First-principles data

## ordered Ge0.75Si0.25 (space group P63mc), As incorporated on the Ge sublattice (next to 1 Ge and 3 Si), under -1.6% of biaxial strain in the (0001) plane, 1 in 24
DFT (PBE) results
remark: doubtful: it includes the strain energy of another functional's geometry
ΔE_sub: 0.55 eV

## Li4CdP2 (space group R-3m), (11-20) facet, 4.4 Å film
PBE+D3(BJ) results
E_vac − E_VBM: 3.78 eV

## cuprostibite (Cu2Sb), (001) facet, 12.3 Å film
WC results
DOS near EF (about ±0.2 eV): 0.404 states/eV per atom

## W4Mo3 (space group I4/mmm), (110) facet, 6.7 Å film
DFT (PBEsol) results
workfunction: 4.86 eV

## Pt2Al3 (space group P-3m1), Ga incorporated on the Al sublattice (11-fold site), 1 in 18
r2SCAN meta-GGA results
DOS near EF (about ±0.4 eV): 0.176 states/eV per atom

## Mg2AuCd (space group Fm-3m), (110) facet, 4.7 Å film
DFT (PBEsol) results
surface energy σ: 0.77 J/m^2

## ordered Hf0.75Zr0.25O2 (space group P1)
DFT (PBE) results
effective mass of electrons: 1.54 mₑ

## RuCo2 (space group P-3m1), (0001) surface, 12.2 Å film
DFT-LDA results
remark: not the ground state
magnetization M: 0.87 μB/atom

## VW3 (space group Cmmm), (010) facet, 6.7 Å film
WC results
calculated Eg: 0.00 eV

## Mg3Cd3SeTe5 (space group Cm)
DFT (PBEsol) results
volume: 32.6 A^3/atom

## Y2ScAlO6 (space group R-3), neutral Y vacancy, 40-atom cell, from the pure elements
DFT (PBEsol) results
formation energy: 12.30 eV

## TiO2, (100) film, about 9 Å thick, with Se for the outermost O
RPBE results
calculated Eg: 0.00 eV

## Sc2AlN3 (space group Immm), (001) facet, 4.6 Å film
PET-OMat-S+D3(BJ) (machine-learned potential) results
surface energy σ: 3.36 J/m^2

## Ag2In (space group R3m), (11-20) facet, 6.1 Å film
MACE-MPA-0 (machine-learned potential) results
surface energy σ: 0.53 J/m^2

## bcc Ta, (110) facet, 13.9 Å film
DFT (PBEsol) results
surface energy σ: 2.62 J/m^2
experiment: Ta (bcc, Im-3m): mean surface energy = 2.9 J/m² (best value, extrapolated to 0 K)

## ScYO3 (space group C2/m)
DFT (PBEsol) results
ΔHf: -3.56 eV per atom

## rock-salt CsCl (space group Fm-3m), (001) surface, 14.2 Å film
rVV10 results
calculated minimum vertical band gap: 4.306 eV
experiment: bulk CsCl (Pm-3m): band gap = 8.2 eV

## Ga2Te2S (space group Cc)
DFT (PBE) results
remark: doubtful
ε(0): 13.8

## RhRu2 (space group P-3m1), (0001) facet, 13.2 Å film
DFT (PBE) results
⟨dNN⟩: 2.647 Å
separation of the film's two opposite outermost atomic planes: 10.93 Å
shortest interatomic contact: 2.647 Å

## AuCu2Sn3 (space group C2/m), (110) facet, 8.2 Å film
DFT-LDA results
DOS near EF (about ±0.2 eV): 0.441 states/eV per atom

## CdHg2Se3 (space group P3m1), neutral Hg-site vacancy (site 1 of 2), 24-atom cell, from the pure elements
LAK results
remark: doubtful: it includes the strain energy of another functional's geometry
formation energy: 1.60 eV

## Ca3Ag3AsP2 (space group P3), neutral P-site vacancy (next to 3 Ag and 6 Ca), 27-atom cell, from the pure elements
SevenNet-l3i5 (machine-learned potential) results
formation energy: 2.39 eV

## SnSiO4 (space group I-4), (100) surface, 7.9 Å film
HSEsol results
calculated Eg: 4.79 eV

## LiFeAs (space group P4/nmm), (100) facet, 5.7 Å film
DFT (PBEsol) results
workfunction: 4.06 eV